compound & space group & system & functional & remark & E_form [eV atom⁻¹] \\
\hline
MgC12 & - & atomically thin sheet & DFT (PBEsol) & - & 0.11 \\
Rh2NiCuAl4 & Amm2 & - & DFT (PBEsol) & - & -0.75 \\
Ti5Al2C3 MAX phase & - & - & AM05 & doubtful: it includes the strain energy of another functional's geometry & -0.80 \\
Hf3Ga5 & Pmmm & - & hybrid DFT (HSE06) & doubtful: it includes the strain energy of another functional's geometry & -0.49 \\
ScInO3 & Pmn21 & - & DFT (r2SCAN) & - & -2.65 \\
Bi2VAlO6 & P4/mmm & - & DFT (PBEsol) & - & -1.93 \\
LaAu2Cd2 & I4/mmm & - & GAM & - & -0.29 \\
Ag2GeSSe2 & Cmc21 & - & r2SCAN+rVV10 & doubtful: it includes the strain energy of another functional's geometry & -0.24 \\